Simulation summary

- La$_{2}$OsRu$_{2}$Ni intermetallic (C2/m): PBEsol DOS within ~0.2 eV of E$_{F}$ 0.679 states/eV per atom
- CoPdSi2 (Pmc21): LDA DOS within ~0.2 eV of E$_{F}$ 0.290 states/eV per atom